Within RPBE, off-center N on Ru's site in Ru2Al3 in I4/mmm (remark: not checked against measurements) is found to have a ΔEf relative to the most stable N site (Ru-rich limit set by E_f = 0 for a native defect) of 1.90 eV, a ΔEf relative to the most stable N site (Al-rich limit set by E_f = 0 for a native defect) of 0.00 eV and a ΔEf relative to the most stable N site (midpoint chemical potentials) of 0.86 eV.